Calculated properties

r2SCAN gives Al6 Sc5 Y1 (space group Immm) a reflectance at 450 nm of 55 %, a reflectance at 550 nm of 61 %, a reflectance at 633 nm of 61 % and a reflectance at 650 nm of 61 %.
r2SCAN gives Al3 Ga2 Zn2 (space group P1̄) a reflectance at 450 nm of 84 %, a reflectance at 550 nm of 83 %, a reflectance at 633 nm of 83 % and a reflectance at 650 nm of 82 %.
r2SCAN predicts that Mo1 Nb2 Ti1 (space group P4/mmm) has a reflectance at 450 nm of 57 %, a reflectance at 550 nm of 56 %, a reflectance at 633 nm of 58 % and a reflectance at 650 nm of 58 %.
r2SCAN gives Sc4Te3Se (space group Cmmm) a reflectance at 450 nm of 22 %, a reflectance at 550 nm of 22 %, a reflectance at 633 nm of 34 % and a reflectance at 650 nm of 38 %.
r2SCAN+rVV10 gives Ca2 Ga1 Pd1 (space group R3m) a reflectance at 450 nm of 53 %, a reflectance at 550 nm of 59 %, a reflectance at 633 nm of 66 % and a reflectance at 650 nm of 68 %.
r2SCAN gives La2 Pt4 Si3 Zn1 (space group P4̄m2) a reflectance at 450 nm of 42 %, a reflectance at 550 nm of 44 %, a reflectance at 633 nm of 47 % and a reflectance at 650 nm of 48 %.
r2SCAN predicts that Nb6AlSb (space group Pm-3) has a reflectance at 450 nm of 56 %, a reflectance at 550 nm of 56 %, a reflectance at 633 nm of 58 % and a reflectance at 650 nm of 57 %.
r2SCAN predicts that Cu4 Zn3 (space group R3̄) has a reflectance at 450 nm of 21 %, a reflectance at 550 nm of 91 %, a reflectance at 633 nm of 95 % and a reflectance at 650 nm of 95 %.
r2SCAN predicts that Ag1 Ga3 Ge4 Sr2 (space group P4̄m2) has a reflectance at 450 nm of 55 %, a reflectance at 550 nm of 52 %, a reflectance at 633 nm of 53 % and a reflectance at 650 nm of 53 %.
r2SCAN gives Ca2Cu7Al12 (space group P-3) a reflectance at 450 nm of 65 %, a reflectance at 550 nm of 67 %, a reflectance at 633 nm of 65 % and a reflectance at 650 nm of 64 %.
r2SCAN gives Au4 Bi1 In1 Sn2 (space group I4/mmm) a reflectance at 450 nm of 84 %, a reflectance at 550 nm of 82 %, a reflectance at 633 nm of 83 % and a reflectance at 650 nm of 83 %.
r2SCAN+rVV10 predicts that Ca1 Rh1 Sb2 (space group R3m) has a reflectance at 450 nm of 50 %, a reflectance at 550 nm of 42 %, a reflectance at 633 nm of 46 % and a reflectance at 650 nm of 47 %.
r2SCAN predicts that Al1 Zn7 (space group P6̄m2) has a reflectance at 450 nm of 85 %, a reflectance at 550 nm of 82 %, a reflectance at 633 nm of 80 % and a reflectance at 650 nm of 79 %.
r2SCAN gives Ir5 Mo4 Zn1 (space group P4/mmm) a reflectance at 450 nm of 63 %, a reflectance at 550 nm of 62 %, a reflectance at 633 nm of 62 % and a reflectance at 650 nm of 62 %.
r2SCAN predicts that Ca2 Pt4 Sn3 (space group Cmce) has a reflectance at 450 nm of 42 %, a reflectance at 550 nm of 52 %, a reflectance at 633 nm of 61 % and a reflectance at 650 nm of 62 %.
r2SCAN predicts that Au1 Hf4 N2 S1 (space group P6̄m2) has a reflectance at 450 nm of 47 %, a reflectance at 550 nm of 58 %, a reflectance at 633 nm of 61 % and a reflectance at 650 nm of 61 %.
r2SCAN predicts that C15 Laves phase CeMg2 (space group Fd-3m) has a reflectance at 450 nm of 53 %, a reflectance at 550 nm of 60 %, a reflectance at 633 nm of 68 % and a reflectance at 650 nm of 68 %.
r2SCAN predicts that Ca1 H7 Zr2 (space group I4mm) has a reflectance at 450 nm of 37 %, a reflectance at 550 nm of 36 %, a reflectance at 633 nm of 38 % and a reflectance at 650 nm of 40 %.
r2SCAN predicts that Pd5Au6Zn (space group Immm) has a reflectance at 450 nm of 52 %, a reflectance at 550 nm of 57 %, a reflectance at 633 nm of 60 % and a reflectance at 650 nm of 61 %.
r2SCAN predicts that La2Ir3PtGe4 (space group P-4m2) has a reflectance at 450 nm of 40 %, a reflectance at 550 nm of 45 %, a reflectance at 633 nm of 50 % and a reflectance at 650 nm of 52 %.
r2SCAN predicts that Ag1 Ca2 N2 Ni1 (space group Pmmm) has a reflectance at 450 nm of 28 %, a reflectance at 550 nm of 26 %, a reflectance at 633 nm of 29 % and a reflectance at 650 nm of 30 %.
r2SCAN predicts that Al1 Sc2 Zr1 (space group I4/mmm) has a reflectance at 450 nm of 49 %, a reflectance at 550 nm of 61 %, a reflectance at 633 nm of 54 % and a reflectance at 650 nm of 55 %.
r2SCAN gives Au3 Mg4 Ni1 (space group P4/mmm) a reflectance at 450 nm of 79 %, a reflectance at 550 nm of 79 %, a reflectance at 633 nm of 78 % and a reflectance at 650 nm of 78 %.
r2SCAN predicts that In3 Mg1 Pt2 Sr2 (space group Cm) has a reflectance at 450 nm of 51 %, a reflectance at 550 nm of 48 %, a reflectance at 633 nm of 50 % and a reflectance at 650 nm of 52 %.